Calculated properties

crystal, case, theory, remark, base-10 logarithm of the unimolecular rate constant from the adsorbed state in s⁻¹ at 250 °C
amorphous SiO₂ film surface with an areal OH density of 4.1/nm², "reaction Ru(PhEt)(Et-chd) → Ru(PhEt)* + Et-chd (Ru(PhEt)(Et-chd) = (1-ethyl-1,4-cyclohexadiene)(ethylbenzene)ruthenium) at a full inhibitor layer of (dimethylamino)trimethylsilane (bound by SiMe3(NMe2) + H* → SiC3H9* + C2H7N; 2.8 per nm²), less one molecule per cell,, 1.45 nm² surface unit cell, gas-phase pressure of 10 Pa", transition-state theory on optB88-vdW//r2SCAN+rVV10, "not checked against measurements; from a constrained structure, not a true saddle; one patch of a glass that a learned potential made; the constraint may raise the top; the slab has a lower form; the top is only rough; with estimated vibrations", -16.3
amorphous Si3N4 with 4.3 NH2 and 4.3 NH per nm², "reaction Mo(CO)6 → Mo(CO)5* + CO at a full inhibitor layer of butanoic acid (bound by nPrCOOH + NH2* → C4H7O2* + NH3; 4.3 per nm²), 1.16 nm² cell, gas at 10 Pa", transition-state theory on ωB97M-V//r2SCAN+rVV10, not checked against measurements; its edge-sharing tetrahedra may be unusually reactive; one patch of a glass that a learned potential made; the slab has a lower form; with estimated vibrations, -9.9
amorphous HfO2 with 6.7 OH per nm², "reaction O-H* + Hf(MeCp)2Me(OMe) → O-Hf(MeCp)2(OMe)* + CH4 (Hf(MeCp)2Me(OMe) = methoxo(methyl)bis(methylcyclopentadienyl)hafnium) at a full inhibitor layer of bis(dimethylamino)dimethylsilane (bound by SiMe2(NMe2)2 + H* → SiC4H12N* + C2H7N; 1.7 per nm²), less one molecule per cell,, 1.19 nm² cell, gas at 10 Pa", transition-state theory on optB88-vdW//r2SCAN+rVV10, not checked against measurements; a spectator ligand has slipped on or left its metal; one patch of a glass that a learned potential made; with estimated vibrations, -5.8